Calculated properties

crystal & symmetry & functional & lowest optical phonon at the zone centre (negative if imaginary) [cm⁻¹] \\
\hline
Tl3ClBr2 & P-6m2 & DFT (LDA) & 29.08 \\